Computed values

- Cr3Nb3Si2 in R32, no. 155: DFT-PBEsol cell volume per atom 13.7 Å³/atom
- Ga4SeS3, sheet, +0.8% uniaxial strain in its plane, at right angles to a shortest lattice vector: DFT (LDA) (remark: doubtful) ionisation energy 6.38 eV
- potassium metatitanate in Immm, no. 71: DFT-PBEsol cell volume per atom 13.4 Å³/atom
- CdSbSnBr in Pmmn, no. 59, +0.75% uniaxial strain along [010]: DFT-PBEsol mean density of states in a window of roughly ±0.2 eV centred on E_F 0.273 states/eV per atom, elastic strain energy 0.157 meV per atom, tension-positive uniaxial stress 0.191 GPa